Calculated properties

transition-state theory on r²SCAN+rVV10 (no better than guessing on published processes) predicts that the initial uptake of (tert-butylimido)tris(dimethylamido)tantalum after the inhibitor aniline (100 Pa; a layer with a one-molecule gap in each cell wherever it stays) on clean (0001) surface of ruthenium in comparison with amorphous SiO2 bearing 4.1 OH per square nanometer (gas-phase precursor at a pressure of 10 Pa) (remark: this method missed its lab check on sticking probabilities; first steps on ideal surfaces, not a film's selectivity; one patch of a glass that a learned potential made; the slab has a lower form; this approach missed its lab check on selectivity; uptake on Ru(0001) may be too high) has a log10 of the uptake rate on Ru(0001) over that on SiO2 (150 °C) of 0.0, a log10 of the uptake rate on Ru(0001) over that on SiO2 (250 °C) of 0.0 and a log10 of the uptake rate on Ru(0001) over that on SiO2 (350 °C) of 0.1.